Relaxed structures from a DFT study of interstitial O at the Ga core of the 30° Shockley partial in GaAs (F-43m)

They can include metastable forms and reference structures, such as a clean host or a free molecule. Learned potentials proposed many of the starting structures, and made any amorphous part.

The defect in the dipole's cell (As288Ga288O, charge +2), relaxed in r2SCAN:
577
Lattice="21.4436 -19.6645 0.9696 20.3312 19.6645 -0.8532 0 0 16.0337" pbc="T T T"
As 12.49 9.392 -0.366
Ga 14.825 10.199 -0.251
Ga 28.722 10.218 -0.283
As 17.195 6.132 -0.182
Ga 26.449 6.949 -0.187
As 19.483 9.399 -0.168
As 26.421 9.395 -0.203
Ga 21.799 10.212 -0.157
As 14.849 12.66 -0.241
Ga 17.177 13.485 -0.154
Ga 24.108 13.48 -0.151
As 21.913 2.855 -0.064
Ga 17.262 3.682 -0.112
Ga 24.21 3.676 -0.081
As 24.149 6.126 -0.144
Ga 19.512 6.946 -0.148
As 21.798 12.665 -0.128
As 17.234 15.946 -0.076
As 24.129 15.933 -0.079
Ga 19.57 16.781 -0.036
As 12.968 -0.456 0.146
Ga 15.215 0.414 0.059
Ga 22.049 0.405 0.052
Ga 12.984 -2.915 0.291
Ga 26.85 -2.879 0.251
As 29.292 -6.952 0.404
As 31.657 -3.61 0.417
Ga 10.724 -6.298 0.477
Ga 31.622 -6.102 0.496
As 10.752 -3.891 0.479
As 8.389 -7.012 0.596
Ga 6.094 -2.901 0.721
Ga 34.048 -2.863 0.749
As 6.134 -0.429 0.865
As 34.357 -0.416 1.014
Ga 3.897 0.442 0.972
As 41.195 -0.417 1.084
Ga 38.905 0.424 1.139
As 4.218 2.883 1.205
Ga 6.581 3.679 1.268
As 6.634 6.135 1.371
Ga 34.512 3.758 1.524
As 34.535 6.196 1.546
Ga 8.979 6.913 1.558
Ga 11.32 10.226 1.612
As 11.427 2.806 1.684
As 13.688 6.127 1.721
Ga 29.9 7.014 1.701
As 29.889 9.446 1.706
As 9.577 -0.619 1.766
As 32.253 2.876 1.762
Ga 13.743 3.671 1.8
As 27.617 6.148 1.811
Ga 16.014 6.946 1.804
As 15.994 9.405 1.774
As 22.957 9.392 1.843
Ga 18.318 10.219 1.831
Ga 25.265 10.207 1.811
As 25.258 12.656 1.835
As 18.437 2.858 1.916
As 25.37 2.855 1.93
Ga 20.746 3.675 1.931
Ga 27.649 3.698 1.88
As 20.679 6.127 1.865
Ga 22.988 6.941 1.862
As 18.328 12.678 1.859
Ga 20.65 13.493 1.884
As 20.694 15.949 1.963
Ga 23.014 16.777 1.951
As 16.287 -0.411 2.117
As 23.22 -0.421 2.071
As 30.125 -0.431 2.068
Ga 11.764 0.395 2.079
Ga 18.588 0.411 2.075
Ga 25.511 0.405 2.055
As 18.734 -16.78 2.21
Ga 21.052 -15.952 2.174
As 21.044 -3.682 2.197
Ga 16.412 -2.862 2.221
Ga 23.355 -2.872 2.203
Ga 32.38 0.424 2.165
As 21.108 -13.497 2.253
Ga 16.51 -12.655 2.316
Ga 23.43 -12.685 2.263
As 16.503 -10.209 2.339
As 23.446 -10.229 2.292
Ga 18.815 -9.395 2.294
Ga 25.77 -9.426 2.335
As 25.756 -6.968 2.309
As 18.789 -6.945 2.278
Ga 21.102 -6.134 2.262
As 14.117 -3.697 2.31
As 28.028 -3.704 2.287
Ga 30.341 -2.881 2.336
Ga 28.079 -6.164 2.377
Ga 14.156 -6.148 2.357
Ga 9.551 -3.006 2.41
As 30.441 -10.276 2.486
Ga 11.874 -9.427 2.48
As 11.86 -6.988 2.502
As 32.777 -6.963 2.534
Ga 7.23 -6.202 2.616
Ga 35.12 -6.184 2.716
As 7.246 -3.759 2.669
As 35.173 -3.728 2.757
Ga 7.487 0.412 2.75
Ga 37.522 -2.898 2.906
As 2.804 -0.422 2.973
Ga 0.515 0.424 3.032
As 37.756 -0.44 3.132
Ga 35.519 0.443 3.069
As 7.795 2.823 3.262
As 35.645 2.887 3.477
Ga 10.17 3.58 3.611
As 10.162 6.064 3.596
Ga 33.383 6.994 3.572
As 12.489 9.396 3.645
Ga 31.047 3.824 3.674
As 31.058 6.242 3.684
Ga 12.491 6.921 3.699
Ga 28.731 10.234 3.729
As 14.93 2.854 3.848
As 17.19 6.128 3.824
Ga 26.456 6.957 3.82
As 19.485 9.401 3.838
As 26.429 9.405 3.806
Ga 14.816 10.22 3.764
Ga 21.802 10.215 3.85
As 14.834 12.69 3.773
As 21.919 2.856 3.948
As 28.814 2.88 3.871
Ga 17.255 3.673 3.898
Ga 24.216 3.679 3.931
As 24.156 6.129 3.867
Ga 19.509 6.945 3.86
As 21.808 12.672 3.876
Ga 17.165 13.5 3.862
Ga 24.123 13.491 3.855
As 24.17 15.949 3.924
As 17.21 15.961 3.949
Ga 28.94 0.426 4.036
Ga 19.543 16.783 3.976
As 19.773 -0.415 4.076
As 26.666 -0.423 4.083
Ga 15.064 0.412 4.091
Ga 22.064 0.407 4.065
As 22.179 -16.782 4.174
Ga 24.511 -15.957 4.185
Ga 17.605 -15.929 4.233
As 17.579 -3.684 4.222
As 24.532 -3.691 4.23
Ga 19.881 -2.865 4.193
As 12.737 -0.433 4.2
As 17.649 -13.48 4.304
As 24.578 -13.505 4.271
Ga 19.962 -12.666 4.266
Ga 26.91 -12.703 4.335
As 19.969 -10.214 4.295
Ga 22.286 -9.404 4.293
As 15.327 -6.956 4.344
As 22.266 -6.95 4.276
Ga 17.632 -6.134 4.284
Ga 24.586 -6.146 4.301
Ga 12.941 -2.88 4.303
Ga 26.848 -2.875 4.266
As 33.562 -0.392 4.261
As 13.05 -10.237 4.446
As 26.933 -10.245 4.354
Ga 15.349 -9.401 4.355
As 29.254 -6.983 4.411
As 31.534 -3.694 4.398
Ga 29.264 -9.448 4.462
Ga 31.572 -6.156 4.501
Ga 10.668 -6.132 4.492
As 10.635 -3.655 4.502
As 8.382 -6.987 4.608
Ga 33.832 -2.83 4.597
Ga 6.162 -2.905 4.721
As 6.398 -0.44 4.817
Ga 4.069 0.415 4.936
As 41.098 -0.415 5.124
Ga 38.808 0.443 5.196
As 4.245 2.87 5.202
Ga 6.596 3.671 5.263
As 6.644 6.132 5.368
Ga 34.505 3.763 5.508
As 34.543 6.205 5.557
Ga 8.986 6.918 5.561
Ga 11.325 10.238 5.623
As 11.387 2.783 5.716
As 32.176 3.106 5.665
As 13.677 6.11 5.733
Ga 29.902 7.01 5.714
As 29.892 9.444 5.717
Ga 13.725 3.647 5.818
As 27.618 6.148 5.819
Ga 16.007 6.937 5.809
As 15.994 9.398 5.774
Ga 18.318 10.217 5.836
Ga 25.264 10.204 5.82
As 25.253 12.651 5.848
Ga 32.233 0.722 5.902
As 18.441 2.86 5.921
As 25.38 2.858 5.943
Ga 20.749 3.677 5.938
Ga 27.664 3.7 5.877
As 20.681 6.128 5.872
Ga 22.99 6.941 5.869
As 22.957 9.392 5.851
As 18.329 12.677 5.86
Ga 20.652 13.493 5.884
Ga 23.02 16.783 5.943
As 20.699 15.951 5.956
As 16.308 -0.417 6.068
As 23.215 -0.418 6.093
As 30.096 -0.386 6.07
Ga 18.6 0.412 6.053
Ga 25.506 0.408 6.073
As 18.717 -16.766 6.225
Ga 21.038 -15.943 6.188
As 21.044 -3.681 6.213
Ga 16.413 -2.867 6.215
Ga 23.354 -2.869 6.216
As 21.103 -13.49 6.264
Ga 23.424 -12.674 6.274
Ga 16.511 -12.642 6.322
As 23.447 -10.22 6.302
Ga 18.817 -9.391 6.305
Ga 25.773 -9.416 6.348
As 25.764 -6.957 6.323
As 18.79 -6.941 6.292
Ga 14.162 -6.152 6.349
Ga 21.103 -6.132 6.275
As 14.12 -3.702 6.288
As 28.052 -3.681 6.309
Ga 11.629 0.384 6.275
As 16.506 -10.198 6.352
Ga 11.876 -9.43 6.445
As 11.864 -6.993 6.44
Ga 28.089 -6.146 6.393
Ga 30.373 -2.833 6.354
As 30.446 -10.27 6.491
As 32.774 -6.947 6.535
Ga 7.225 -6.213 6.639
Ga 9.52 -3.006 6.626
Ga 35.086 -6.073 6.691
As 7.222 -3.774 6.714
As 35.093 -3.564 6.686
Ga 37.46 -2.808 6.89
As 2.839 -0.415 6.91
Ga 7.346 0.431 6.944
Ga 0.546 0.426 6.98
As 37.439 -0.338 7.091
As 9.515 -0.614 7.255
As 7.758 2.849 7.288
O 33.157 0.573 7.483
As 35.607 2.993 7.536
Ga 10.149 3.598 7.633
As 10.155 6.077 7.606
Ga 33.38 7.031 7.576
Ga 35.132 0.614 7.72
Ga 31.076 3.833 7.729
As 31.064 6.253 7.714
Ga 12.489 6.927 7.707
As 12.491 9.402 7.651
Ga 14.816 10.241 7.746
Ga 28.725 10.218 7.742
As 14.824 12.718 7.738
As 17.196 6.135 7.828
Ga 26.454 6.951 7.829
As 19.484 9.401 7.843
As 26.424 9.397 7.816
Ga 17.159 13.52 7.848
As 14.951 2.852 7.855
As 28.831 2.894 7.881
Ga 17.262 3.684 7.902
Ga 24.215 3.676 7.939
As 24.154 6.127 7.877
Ga 19.514 6.947 7.866
Ga 21.8 10.213 7.857
As 21.798 12.667 7.882
Ga 24.109 13.479 7.863
As 24.13 15.933 7.93
As 17.2 15.988 7.907
Ga 28.937 0.44 8.049
As 21.916 2.856 7.958
Ga 19.545 16.797 7.962
As 19.741 -0.408 8.093
As 26.67 -0.417 8.099
Ga 15.217 0.415 8.076
Ga 22.045 0.406 8.082
As 22.191 -16.78 8.169
Ga 24.523 -15.954 8.181
As 17.567 -3.674 8.234
As 24.537 -3.686 8.241
Ga 19.872 -2.859 8.203
As 12.971 -0.455 8.163
Ga 17.608 -15.916 8.254
As 17.645 -13.468 8.313
As 24.587 -13.499 8.269
Ga 19.961 -12.661 8.277
Ga 26.922 -12.7 8.336
As 19.973 -10.209 8.305
Ga 22.289 -9.401 8.304
As 22.272 -6.947 8.286
Ga 17.625 -6.125 8.294
Ga 24.59 -6.14 8.311
Ga 12.987 -2.914 8.308
Ga 26.851 -2.867 8.277
As 26.949 -10.235 8.361
Ga 15.344 -9.387 8.365
As 15.316 -6.941 8.356
As 29.29 -6.949 8.421
As 31.645 -3.607 8.421
As 13.033 -10.192 8.453
Ga 29.282 -9.427 8.47
Ga 10.728 -6.3 8.49
Ga 31.619 -6.101 8.511
As 10.755 -3.892 8.495
As 8.393 -7.012 8.617
Ga 6.095 -2.904 8.734
Ga 34.033 -2.932 8.812
As 6.133 -0.43 8.87
Ga 3.897 0.443 8.968
As 41.117 -0.399 9.075
Ga 38.794 0.432 9.095
As 4.221 2.883 9.216
Ga 32.447 0.615 9.294
Ga 6.583 3.682 9.283
As 6.636 6.139 9.387
Ga 34.508 3.863 9.541
As 34.538 6.275 9.579
Ga 8.981 6.917 9.575
Ga 11.323 10.231 9.632
As 34.463 -0.609 9.668
As 11.428 2.807 9.701
As 32.246 3.008 9.695
As 13.689 6.128 9.736
Ga 29.905 7.016 9.736
As 29.893 9.448 9.738
As 9.577 -0.62 9.781
Ga 13.744 3.672 9.816
As 27.621 6.154 9.832
Ga 16.013 6.953 9.808
As 15.991 9.414 9.768
Ga 18.316 10.225 9.836
Ga 25.267 10.208 9.829
As 18.438 2.861 9.932
Ga 20.747 3.678 9.949
Ga 27.665 3.706 9.874
As 20.68 6.13 9.881
Ga 22.99 6.944 9.878
As 22.958 9.395 9.859
As 18.324 12.686 9.852
As 25.258 12.657 9.851
Ga 20.648 13.497 9.888
As 30.262 -0.355 9.998
As 25.383 2.862 9.952
As 20.691 15.954 9.955
Ga 23.012 16.779 9.955
As 16.287 -0.41 10.136
As 23.227 -0.414 10.101
Ga 11.763 0.394 10.095
Ga 18.586 0.414 10.096
Ga 25.52 0.412 10.086
As 18.724 -16.779 10.226
Ga 21.046 -15.949 10.186
As 21.049 -3.675 10.217
Ga 16.412 -2.861 10.238
Ga 23.36 -2.865 10.224
As 21.108 -13.493 10.268
Ga 23.432 -12.678 10.279
Ga 16.524 -12.627 10.336
As 23.454 -10.22 10.309
Ga 18.823 -9.382 10.312
As 18.795 -6.935 10.296
As 25.777 -6.949 10.328
Ga 21.107 -6.126 10.281
As 14.118 -3.695 10.328
As 28.076 -3.666 10.309
Ga 30.397 -2.809 10.342
As 16.512 -10.187 10.358
Ga 25.78 -9.411 10.353
Ga 14.157 -6.146 10.373
Ga 28.104 -6.134 10.398
Ga 9.551 -3.008 10.426
As 30.445 -10.271 10.502
Ga 11.876 -9.422 10.493
As 11.861 -6.985 10.518
As 32.791 -6.956 10.55
Ga 7.232 -6.205 10.636
As 7.246 -3.76 10.685
Ga 35.144 -6.213 10.757
As 35.207 -3.765 10.819
Ga 7.483 0.411 10.76
Ga 37.542 -2.888 10.931
As 2.807 -0.42 10.963
Ga 0.521 0.431 11.003
As 37.825 -0.425 11.192
As 7.794 2.822 11.276
Ga 35.625 0.513 11.447
As 35.639 2.961 11.501
Ga 10.169 3.578 11.627
As 10.162 6.062 11.612
Ga 33.38 7.03 11.602
Ga 31.07 3.779 11.708
As 31.08 6.21 11.716
Ga 12.49 6.917 11.716
As 12.493 9.391 11.662
As 17.186 6.132 11.833
Ga 26.458 6.958 11.84
As 19.481 9.404 11.847
As 26.429 9.406 11.827
Ga 14.83 10.186 11.78
Ga 28.734 10.228 11.759
As 14.861 12.642 11.797
As 14.928 2.854 11.864
As 28.825 2.895 11.889
Ga 17.252 3.677 11.911
Ga 24.221 3.683 11.947
As 24.157 6.133 11.886
Ga 19.506 6.948 11.873
Ga 21.798 10.219 11.862
As 21.804 12.676 11.886
Ga 17.183 13.477 11.874
Ga 24.119 13.493 11.868
As 24.165 15.952 11.934
Ga 29.036 0.458 11.995
As 21.923 2.86 11.966
As 17.245 15.937 11.952
Ga 19.574 16.771 11.988
As 19.774 -0.41 12.096
As 26.743 -0.412 12.088
Ga 15.061 0.412 12.108
Ga 22.067 0.411 12.088
As 22.184 -16.777 12.18
Ga 24.517 -15.951 12.194
As 17.58 -3.68 12.24
As 24.551 -3.678 12.247
Ga 19.881 -2.861 12.21
As 12.734 -0.433 12.218
Ga 17.623 -15.913 12.254
As 17.658 -13.466 12.323
As 24.585 -13.497 12.285
Ga 19.972 -12.657 12.284
Ga 26.918 -12.69 12.349
As 19.976 -10.205 12.312
Ga 22.294 -9.396 12.31
As 22.277 -6.941 12.292
Ga 17.634 -6.13 12.302
Ga 24.598 -6.135 12.317
Ga 12.939 -2.88 12.32
Ga 26.873 -2.866 12.28
As 26.949 -10.228 12.371
Ga 15.353 -9.394 12.376
As 15.328 -6.95 12.363
As 29.294 -6.945 12.429
As 31.642 -3.607 12.419
As 13.045 -10.211 12.471
Ga 29.283 -9.423 12.478
Ga 10.667 -6.133 12.51
Ga 31.624 -6.103 12.517
As 10.633 -3.656 12.519
As 8.382 -6.991 12.632
Ga 6.158 -2.903 12.734
Ga 34.015 -2.914 12.798
As 6.395 -0.439 12.828
Ga 4.066 0.418 12.941
As 41.216 -0.433 13.13
As 34.286 -0.445 13.227
Ga 38.971 0.436 13.193
As 4.244 2.872 13.215
Ga 6.595 3.67 13.276
As 6.644 6.132 13.383
Ga 34.559 3.819 13.54
As 34.539 6.242 13.583
Ga 8.985 6.917 13.576
Ga 11.325 10.234 13.638
Ga 32.243 0.673 13.673
As 11.384 2.781 13.732
As 32.247 3.051 13.731
As 29.899 9.414 13.743
Ga 13.723 3.644 13.834
As 13.677 6.106 13.75
As 27.622 6.145 13.84
Ga 16.009 6.924 13.828
Ga 29.92 6.969 13.75
As 15.999 9.379 13.797
Ga 25.259 10.206 13.837
As 18.438 2.863 13.936
Ga 27.665 3.699 13.899
As 20.676 6.132 13.887
Ga 22.985 6.945 13.884
As 22.951 9.396 13.866
Ga 18.321 10.206 13.853
As 18.338 12.664 13.879
As 25.248 12.654 13.864
Ga 20.658 13.486 13.904
As 25.384 2.857 13.959
Ga 20.746 3.68 13.952
As 20.71 15.943 13.979
Ga 23.028 16.78 13.963
As 16.305 -0.416 14.084
As 23.243 -0.414 14.102
As 30.157 -0.408 14.094
Ga 18.596 0.415 14.069
Ga 25.547 0.408 14.079
As 18.745 -16.768 14.235
Ga 21.057 -15.937 14.2
As 21.048 -3.676 14.227
Ga 16.411 -2.867 14.232
Ga 23.358 -2.866 14.227
As 21.114 -13.485 14.279
Ga 23.434 -12.669 14.289
Ga 16.522 -12.636 14.345
As 23.454 -10.215 14.318
Ga 18.821 -9.387 14.323
As 25.775 -6.95 14.337
As 18.793 -6.938 14.308
Ga 21.106 -6.129 14.29
As 14.118 -3.703 14.306
As 28.076 -3.674 14.322
Ga 11.624 0.382 14.292
As 16.51 -10.194 14.372
Ga 25.78 -9.41 14.364
Ga 14.159 -6.153 14.369
Ga 28.102 -6.141 14.408
Ga 30.416 -2.869 14.383
As 30.448 -10.271 14.507
Ga 11.871 -9.427 14.474
As 11.861 -6.991 14.462
As 32.788 -6.951 14.558
Ga 9.516 -3.006 14.644
Ga 7.22 -6.208 14.655
Ga 35.134 -6.187 14.747
As 7.216 -3.77 14.731
As 35.198 -3.725 14.798
Ga 37.541 -2.885 14.924
As 2.874 -0.419 14.934
Ga 0.596 0.428 15.012
Ga 7.337 0.43 14.962
As 37.756 -0.419 15.134
Ga 35.507 0.488 15.17
As 9.509 -0.613 15.273
As 7.753 2.847 15.304
As 35.637 2.923 15.502
Ga 10.145 3.595 15.649
As 10.152 6.073 15.623
Ga 33.376 7.021 15.612
As 31.085 6.171 15.747
Ga 12.486 6.92 15.723
Ga 31.088 3.721 15.817
As 14.949 2.851 15.872
As 28.817 2.884 15.911
As 19.743 -0.409 16.103
As 26.7 -0.424 16.109
Ga 28.974 0.448 16.086
As 22.199 -16.778 16.188
Ga 24.528 -15.953 16.199
As 17.566 -3.677 16.249
As 24.534 -3.688 16.25
Ga 19.871 -2.86 16.217
Ga 17.616 -15.93 16.26
As 17.653 -13.481 16.331
As 24.59 -13.499 16.287
Ga 19.966 -12.665 16.294
As 19.973 -10.213 16.321
Ga 22.289 -9.403 16.319
As 22.27 -6.95 16.3
Ga 17.622 -6.129 16.311
Ga 24.588 -6.144 16.323
Ga 26.924 -12.702 16.353
As 26.95 -10.237 16.377
Ga 15.341 -9.395 16.385
As 15.314 -6.947 16.374
As 13.028 -10.202 16.477
Ga 29.282 -9.429 16.486
